With PBEsol, we obtain for Si: the Si(001) surface with 1 B, 1 Cl and 4 H added, structure 96839f an energy from the start of -4.02 eV.